First-principles data

Within HSE06 hybrid DFT, Ag2CdSnTe3S (space group Cm) is found to have a calculated E_gap of 0.61 eV.
Within r2SCAN0, monoclinic YPtF₇ (space group P2₁) is found to have a calculated E_gap of 5.91 eV.
rhombohedral CuScSe₂ (space group R3m) was studied in HSE06 hybrid DFT, where its calculated E_gap equals 1.32 eV.
Within r2SCAN meta-GGA, monoclinic LaZnGe₂ (space group P2₁/m) is found to have a calculated E_gap of 0.00 eV.
Within r2SCAN meta-GGA, cubic antiperovskite K₃OI is found to have a calculated E_gap of 1.59 eV.
monoclinic Ca₂VWO₆ (space group P2₁/c) was studied in r2SCAN meta-GGA, where its calculated E_gap equals 0.31 eV.
monoclinic LiCdGaS₃ (space group Cm) was studied in HSE06 hybrid DFT, where its calculated E_gap equals 2.88 eV.
In experiments on Mo3Ir (Pm-3n), the band gap is 0 eV (a metal, no gap). Within r2SCAN meta-GGA, Mo3Ir (space group Pm-3n) is found to have a calculated E_gap of 0.00 eV.
Ba2Mg3H10 (space group C2/m) was studied in HSE06 hybrid DFT, where its calculated E_gap equals 4.03 eV.
Within HSE06 hybrid DFT, triclinic Ge₂Te₃ (space group P1) is found to have a calculated E_gap of 1.73 eV.
Within r2SCAN+U, Ni3WO6 (space group R-3) is found to have a calculated E_gap of 2.75 eV.
orthorhombic LiAlTiO₄ (space group Imma) was studied in HSE06 hybrid DFT, where its calculated E_gap equals 4.34 eV.